Within PBE, a 2D form of rhombohedral GeBiSbTe4 (No. 160) (1-layer) (remark: doubtful) is found to have an electron affinity of 4.23 eV.
A 2D form of hexagonal hafnium diselenide (No. 194) (1-layer) was studied in LDA, where its electron affinity equals 5.78 eV.
A (11-20) film of Ga2PSb (about 8 Å thick, with As for the outermost Sb) was studied in r2SCAN+D3(BJ), where its electron affinity equals 3.90 eV.
Within r2SCAN, a neutral S vacancy (next to 2 Mo and 1 W) in a sheet of W2MoS6 (simulation box of 27 atoms) is found to have an electron affinity of 4.81 eV.
Within HSE06, the (11-20) surface plane of trigonal ordered Ga0.5Al0.5As0.5Sb0.5 (No. 156) (film thickness 6.3 Å) is found to have an electron affinity of 4.36 eV.
Within PBEsol, a sheet of NbSe2Br2 is found to have an electron affinity of 4.17 eV.
Within HSE06@PBE, the (110) surface plane of CaC2-type barium peroxide (film thickness 13.3 Å) (remark: doubtful: the cell, or its vacuum, may be too small for this result) is found to have an electron affinity of 0.70 eV.
Within PBEsol, the (100) surface of Nb2CO2Se (P21) (10.9 Å film) is found to have an electron affinity of 5.85 eV.
As measured, HfO2 (phase not stated) has an electron affinity of 2.5 eV. The (100) surface plane of t-hafnium oxide (film thickness 7.1 Å) was studied in PBEsol, where its electron affinity equals 2.03 eV.
As measured, BaSe (cubic, Fm-3m) has an electron affinity of 0.95 eV (298 K). Within PBE, the (110) surface plane of NaCl-type barium selenide (film thickness 11.6 Å) is found to have an electron affinity of 2.26 eV.
Within r2SCAN+D3(BJ), a 2D form of monoclinic TiPt2S2Se4 (No. 8) (1-layer) (remark: doubtful) is found to have an electron affinity of 4.95 eV.
Within r2SCAN+D4, the (0001) surface plane of rhombohedral bismuth (film thickness 3.9 Å) is found to have an electron affinity of 4.10 eV.
A sheet of PbS was studied in PBE (remark: doubtful), where its electron affinity equals 4.79 eV.
Within HSE06@PBE, the (11-20) surface plane of trigonal ordered In0.5Ga0.5P0.5As0.5 (No. 156) (film thickness 4.1 Å) is found to have an electron affinity of 3.42 eV.
Experimentally, SiO2 (amorphous) has an electron affinity of 0.9 eV (298 K). The (001) surface plane of cristobalite silica (No. 92) (film thickness 7.1 Å) was studied in TPSS, where its electron affinity equals 4.12 eV.
Experimentally, In2O3 (Ia-3) has an electron affinity of 4.5 eV. The (010) surface plane of Rh2O3(II)-type indium oxide (film thickness 5.6 Å) was studied in PBE, where its electron affinity equals 5.66 eV.